DFT results

r2SCAN meta-GGA predicts that gold incorporated on the platinum sublattice (AuPt) in HfPtSi₂ (Pmc2₁, orthorhombic) (under -1.2% of biaxial strain in the (010) plane (on the ordered crystal's own axes), 25% Au) (remark: doubtful: the average over energy may be far from the value at the Fermi level itself, and can even change the other way) has a density of states N(E) averaged over approximately E_F ± 0.4 eV of 0.438 states/eV per atom.
revPBE gives nitrogen incorporated on the oxygen sublattice (NO) in Sr₂RuFeO₆ (Fm3̄m, cubic) (16.7% N) (remark: not the ground state) a density of states N(E) averaged over approximately E_F ± 0.4 eV of 0.453 states/eV per atom, a spin polarization P close to the Fermi level of -14.91 %, a net μ_spin per cell of 3.815 Bohr magnetons and a maximum spin magnetic moment on a single atom of 2.818 Bohr magnetons.
r2SCAN meta-GGA gives YTiGe (P4/nmm, tetragonal) a density of states N(E) averaged over approximately E_F ± 0.4 eV of 0.911 states/eV per atom.
r2SCAN meta-GGA predicts that tantalum incorporated on the niobium sublattice (TaNb) in NbMoN₂ (Pmm2, orthorhombic) (1 in 8) has a density of states N(E) averaged over approximately E_F ± 0.4 eV of 0.384 states/eV per atom.